Relaxed structures from a DFT study of La on Hf's site next to La on Hf's site in HfSiO4 (I41/amd)

They can include metastable forms, forms that only their symmetry keeps from distorting, and reference structures, such as a clean host or a free molecule. Many lattices were held, and may come from another functional. Learned potentials proposed many of the starting structures, and made any amorphous part.

A supercell with the defect (28 Hf, 2 La, 120 O and 30 Si atoms, charge -1, net moment 1 μB), relaxed in HSE06:
180
Lattice="9.8718 3.2906 8.9562 3.2906 -9.8718 -8.9562 -3.2906 9.8718 -8.9562" pbc="T T T"
O 0.016 0.447 -16.769
Si 0.011 1.648 -15.677
O 1.217 -1.602 -15.236
O 1.23 1.602 -14.608
Hf 3.291 1.655 -14.183
O 3.286 -0.417 -13.767
O 0.009 3.643 -13.292
Si 3.251 -1.627 -12.686
Hf -0.002 1.619 -12.704
O 2.08 1.645 -12.285
O 4.506 1.663 -12.27
O 2.08 -4.93 -12.249
O 2.037 -1.641 -11.613
O 4.453 -1.623 -11.6
Si 3.299 -4.913 -11.186
Si 3.287 1.653 -11.197
La 0.064 4.939 -11.213
O 6.561 0.434 -10.794
O -0.021 2.661 -10.829
O 6.608 2.852 -10.775
O -0.011 0.297 -10.734
O 3.307 -6.12 -10.106
O 3.284 -3.699 -10.114
O 3.264 0.438 -10.123
O 3.311 2.856 -10.104
Hf 3.324 -8.18 -9.692
Hf 3.212 -1.63 -9.703
Si -0.004 1.531 -9.691
Si 6.585 1.637 -9.701
Hf 3.385 4.927 -9.692
O 1.178 -1.681 -9.287
O 5.222 -1.636 -9.253
O 5.418 4.913 -9.299
O -1.089 4.948 -9.131
O 1.384 4.935 -9.087
O 5.374 -4.914 -8.643
O 1.216 1.623 -8.615
O 5.366 1.627 -8.628
O 7.792 1.645 -8.614
O -1.209 8.293 -8.588
Hf 3.295 -4.917 -8.223
Si 6.44 -1.643 -8.192
Hf 3.291 1.645 -8.209
Si 6.621 4.918 -8.212
Si 0.13 4.942 -8.086
O 3.3 -6.996 -7.785
O 3.249 -2.85 -7.788
O 3.24 -0.417 -7.805
O 3.369 3.709 -7.774
O 3.365 6.152 -7.776
O 6.601 6.136 -7.156
O 6.527 -2.855 -7.118
O 6.546 -0.431 -7.122
O 6.586 3.707 -7.131
O 0.047 3.713 -7.048
O 0.051 6.169 -7.042
Hf 6.591 -4.932 -6.724
Si 3.267 -1.628 -6.72
Hf 0.008 1.637 -6.704
Hf 6.581 1.635 -6.716
Si 3.322 4.932 -6.707
Hf -0.013 8.25 -6.706
O 2.061 -4.935 -6.368
O 4.516 -4.926 -6.364
O 4.509 1.634 -6.309
O 2.084 1.662 -6.305
O 8.642 1.688 -6.29
O 2.057 8.221 -6.323
O 4.484 8.232 -6.306
O 2.05 -1.598 -5.652
O 4.497 -1.59 -5.661
O 8.655 4.892 -5.663
O 8.646 -1.656 -5.577
O 2.098 4.931 -5.637
O 4.524 4.941 -5.619
Si 3.285 -4.933 -5.301
Hf 6.571 -1.65 -5.218
Si 9.861 1.643 -5.222
Si 3.298 1.658 -5.228
Hf 0.009 4.944 -5.177
Hf 6.594 4.911 -5.236
Si 3.26 8.231 -5.235
O 6.531 6.993 -4.901
O 6.617 -6.15 -4.821
O 6.635 -3.727 -4.824
O 0.018 0.445 -4.809
O 6.584 0.414 -4.823
O 6.559 2.837 -4.812
O 0.015 2.871 -4.798
O -0.019 7.026 -4.787
O 3.295 -3.639 -4.334
O 9.913 -3.731 -4.154
O 9.862 0.414 -4.157
O 3.31 2.881 -4.158
O 3.217 7.01 -4.165
O 3.213 9.453 -4.167
O 3.286 0.452 -4.147
O 9.856 2.843 -4.13
Si 6.45 8.22 -3.858
Si 6.722 -4.939 -3.75
Hf 3.274 -1.615 -3.752
Hf 9.868 -1.665 -3.72
Si 6.571 1.618 -3.737
Si 0.033 1.662 -3.73
Hf 3.307 4.95 -3.737
O 1.199 -1.59 -3.352
O 7.79 4.869 -3.355
O 5.363 -1.656 -3.331
O 7.789 -1.668 -3.299
O 1.222 4.95 -3.31
O 5.375 4.916 -3.32
O 5.198 8.227 -2.855
O 7.668 8.214 -2.812
O 7.941 -4.946 -2.69
O 5.358 1.609 -2.665
O 7.785 1.583 -2.666
O 1.246 1.7 -2.659
O 5.594 -4.938 -2.608
Hf 9.838 1.598 -2.25
Hf 9.95 -4.952 -2.239
Si 6.567 -1.673 -2.237
Hf 3.303 1.696 -2.244
Si 6.596 4.817 -2.248
Hf 3.196 8.235 -2.25
O 3.251 -2.657 -1.874
O 9.879 -2.883 -1.828
O 9.855 -0.461 -1.837
O 3.283 -0.295 -1.783
O 3.318 3.755 -1.832
O 3.282 6.167 -1.839
O 6.553 -0.464 -1.154
O 6.589 3.585 -1.203
O 6.59 -2.877 -1.147
O 6.621 5.948 -1.113
O 6.602 10.501 -1.114
Si 9.863 -1.668 -0.757
Si 3.276 -1.526 -0.738
Hf 6.569 1.594 -0.742
Si 3.305 4.963 -0.749
La 6.518 8.223 -0.727
O 4.278 8.229 -0.378
O 11.125 -4.941 -0.329
O 8.626 1.59 -0.328
O 2.086 1.708 -0.32
O 4.514 1.682 -0.321
O 8.65 -1.659 0.324
O 11.082 -1.652 0.307
O 4.496 -1.626 0.334
O 4.509 4.946 0.345
O 8.673 4.88 0.366
Si 9.839 1.629 0.743
Hf 6.565 -1.66 0.75
Si 3.3 1.672 0.751
Hf 6.598 4.905 0.766
Hf 6.583 11.543 0.762
O 6.562 0.41 1.172
O 6.586 2.839 1.161
O 6.574 6.929 1.349
O 6.57 9.519 1.35
O 9.857 0.42 1.812
O 3.313 0.453 1.826
O 9.853 2.846 1.823
O 3.288 2.876 1.837
Hf 9.863 -1.654 2.189
Si 6.574 1.632 2.242
Si 6.586 8.223 2.316
O 5.375 4.88 2.675
O 7.821 4.889 2.666
O 7.788 1.628 3.319
O 5.363 1.656 3.323
O 7.811 8.225 3.382
Hf 9.863 1.654 3.718
Si 6.605 4.918 3.734
O 9.825 -0.423 4.061
O 6.633 3.707 4.819
Hf 6.58 1.645 5.223
O 8.656 1.667 5.629
O 8.694 4.972 6.301
Si 9.875 1.759 6.705
O 9.883 2.992 7.748
